Simulation summary

| formula | symmetry | method | remark | ratio of bulk modulus to shear modulus | longitudinal sound velocity [km s⁻¹] | v_t [km s⁻¹] | average speed of sound [km s⁻¹] | Debye temp. [K] | minimum lattice thermal conductivity [W/m·K] |
|---|---|---|---|---|---|---|---|---|---|
| Hf6Sn2Ge | P-62m | r2SCAN | metallic, and in good metals electrons carry most of the heat | 1.81 | 4.31 | 2.43 | 2.70 | 291 | 0.67 |
| Pd6Ga2B | Fm-3m | r2SCAN | metallic, and in good metals electrons carry most of the heat | 5.13 | 4.58 | 1.80 | 2.04 | 251 | 0.78 |
| Er6MnTe2 | P-62m | r2SCAN+rVV10 | metallic, and in good metals electrons carry most of the heat | 1.71 | 3.43 | 1.97 | 2.19 | 220 | 0.47 |
| YAu2ZnAl2 | P-3m1 | r2SCAN | metallic, and in good metals electrons carry most of the heat | 3.48 | 3.99 | 1.82 | 2.05 | 230 | 0.60 |
| SiNF | Pmn2_1 | r2SCAN+rVV10 | - | 1.45 | 7.22 | 4.33 | 4.79 | 637 | 1.8 |
| FeNF2 | C2/m | r2SCAN+U+rVV10 | - | 2.11 | 3.32 | 1.79 | 2.00 | 236 | 0.60 |
| CoNi5Zn4 | P4/mmm | r2SCAN | metallic, and in good metals electrons carry most of the heat | 2.39 | 5.57 | 2.88 | 3.23 | 427 | 1.2 |
| C7H5MgNO5 | P2_1/c | r2SCAN+rVV10 | - | 2.20 | 5.36 | 2.85 | 3.19 | 446 | 1.4 |
| Ruddlesden–Popper Cs2SnI2Cl2 | I4/mmm | r2SCAN+rVV10 | - | 2.60 | 2.57 | 1.29 | 1.45 | 125 | 0.24 |
| SrHfGe2O7 | C2 | r2SCAN | - | 2.22 | 5.85 | 3.10 | 3.47 | 431 | 1.2 |
| La4Y3ScTe8 | R-3m | r2SCAN+rVV10 | metallic, and in good metals electrons carry most of the heat | 2.56 | 3.91 | 1.98 | 2.22 | 211 | 0.45 |
| C14 PrMn2 | - | r2SCAN | metallic, and in good metals electrons carry most of the heat | 1.42 | 3.84 | 2.32 | 2.56 | 273 | 0.60 |
| YSc2AgC | P4/mmm | r2SCAN | metallic, and in good metals electrons carry most of the heat | 1.58 | 5.87 | 3.44 | 3.82 | 418 | 0.96 |
| Ba2SiSe2S2 | P2_1/m | r2SCAN+rVV10 | - | 1.82 | 3.71 | 2.09 | 2.33 | 227 | 0.47 |
| In2Ga3 | R-3m | r2SCAN | metallic, and in good metals electrons carry most of the heat | 13.4 | 2.82 | 0.73 | 0.84 | 90 | 0.31 |
| ordered Mg0.5Zn0.5O | I-42d | r2SCAN | - | 3.01 | 6.79 | 3.26 | 3.66 | 479 | 1.4 |
| Cu5Zn4Ga | P4/mmm | r2SCAN | metallic, and in good metals electrons carry most of the heat | 4.03 | 4.54 | 1.96 | 2.21 | 283 | 0.87 |
| NiRh5In6 | P2/m | r2SCAN | metallic, and in good metals electrons carry most of the heat | 2.72 | 4.77 | 2.37 | 2.66 | 312 | 0.82 |
| Co3CuAl4 | P4/mmm | r2SCAN | metallic, and in good metals electrons carry most of the heat | 1.51 | 7.12 | 4.22 | 4.68 | 612 | 1.7 |
| GeIrSe | P21 | r2SCAN | - | 1.58 | 5.07 | 2.97 | 3.29 | 373 | 0.89 |
| Mg2Ta2O7 | P-1 | r2SCAN | - | 2.22 | 5.54 | 2.94 | 3.28 | 420 | 1.2 |
| RbOH (rubidium hydroxide) | P2_1/m | r2SCAN | - | 2.18 | 3.14 | 1.67 | 1.87 | 217 | 0.55 |
| Ba2NCl | R-3m | r2SCAN+rVV10 | - | 2.22 | 3.91 | 2.07 | 2.32 | 229 | 0.50 |
| ordered Rb0.5K0.5HgAs | P-3m1 | r2SCAN+rVV10 | metallic, and in good metals electrons carry most of the heat | 1.62 | 3.05 | 1.77 | 1.97 | 188 | 0.38 |